First-principles data

Compound; Symmetry; Case; Functional; Remark; Result
Pt8Ga2Ge; C2/m, #12; -; DFT (r2SCAN); -; ηQ(Ge) 0.13
V2WMn; P4/mmm; -; r2SCAN+SOC; -; "magnetocrystalline anisotropy constant -0.71 MJ/m³; E_MAE -0.083 meV per magnetic atom"
ZrSe3; P21/m, #11; -; r2SCAN+SOC; The undoped crystal's own electrons and holes change the coefficient by 10 μV/K or more up to 10¹⁸ per cm³ at 600 K and up to 10¹⁹ at 900 K, and the second set's often at heavier doping and lower temperature too. Those values, of which some even have their sign reversed, hang on the gap, and on giving electrons and holes the same relaxation time. r2SCAN usually makes a gap too narrow. HSE06 gives these bands a gap of 0.93 eV; thermoelectric power of the undoped crystal along its least conducting principal axis at 300 K 32 μV/K
3R-MoSe2; -; Mo(i) center; hybrid DFT (HSE06); further charges may be stable; "(3+/2+) CTL above the VBM 0.01 eV; (3+/2+) CTL below the CBM 1.40 eV; (2+/+) CTL above the VBM 0.54 eV; (2+/+) CTL below the CBM 0.87 eV; (+/0) CTL above the VBM 1.09 eV; (+/0) CTL below the CBM 0.32 eV"
Mg5VO6; C2/m, #12; -; r2SCAN+SOC; -; "m_orb(V) for M ∥ [1 0 0.16] -0.022 μB; m_orb(V) for M ∥ [0.18 0 1] -0.022 μB"
hexagonal GeSb4Te7; P-3m1; electrons; r2SCAN+SOC; The undoped crystal's own electrons and holes change the coefficient by 10 μV/K or more up to 10¹⁸ per cm³ at 300 K, up to 10¹⁹ at 600 K and up to 10²⁰ at 900 K, and the second set's often at heavier doping and lower temperature too. Those values, of which some even have their sign reversed, hang on the gap, and on giving electrons and holes the same relaxation time. r2SCAN usually makes a gap too narrow. HSE06 gives these bands a gap of 0.10 eV; S (900 K, doping 1e+20 cm⁻³) -153 μV/K
CaAu2Cl8; C2/c, #15; -; r2SCAN+rVV10; -; "Vzz(Au) 2.61 ×10²¹ V/m²; ηQ(Au) 0.70"
Ti4AuAlC2; P-6m2, #187; -; DFT (r2SCAN); -; "Vzz(Au) -28.6 ×10²¹ V/m²; ηQ(Au) 0.00; absolute value of the nuclear quadrupole coupling constant of gold 379 MHz; Au NQR frequency ν_NQR (highest line) 189 MHz"
Sc3Rh2IrSn3; P-62m, #189; 193Ir Mössbauer resonance; DFT (r2SCAN); -; "Mössbauer quadrupole splitting of iridium 3.84 mm/s; Vzz(Ir) 24.9 ×10²¹ V/m²; ηQ(Ir) 0.00"
RaLaMgRuO6; I-4, #82; -; r2SCAN+SOC; -; "magnetocrystalline anisotropy constant 0.20 MJ/m³; E_MAE 0.16 meV per magnetic atom"
Sr2PtCuGa4; Amm2, #38; -; DFT (r2SCAN); -; "Vzz(Pt) 14.2 ×10²¹ V/m²; ηQ(Pt) 0.55"
amorphous Sb0.07Se0.93; -; -; r2SCAN with HSE06's shift; -; refractive index at 1550 nm 2.645
LaIr4B4; P42/n; 193Ir Mössbauer spectrum; DFT (r2SCAN); -; "Mössbauer quadrupole splitting of iridium -2.01 mm/s; Vzz(Ir) -12.2 ×10²¹ V/m²; ηQ(Ir) 0.63"
Y2Ir2Zn3; C2/m, #12; -; DFT (r2SCAN); -; "Vzz(Ir) 25.1 ×10²¹ V/m²; ηQ(Ir) 0.79; absolute value of the nuclear quadrupole coupling constant of iridium 494 MHz; Ir NQR frequency ν_NQR (highest line) 272 MHz"
cotunnite HfO2; -; C(O) center, Wyck. 4c, x/a = 0.48, y/b = 0.25, z/c = 0.84; r2SCAN with HSE06 band edges; -; unpaired-spin count for q = 0 0.00
full-Heusler Fe2NbGa; Fm-3m; -; r2SCAN+SOC; -; "magnetocrystalline anisotropy constant 0.34 MJ/m³; E_MAE 0.058 meV per magnetic atom"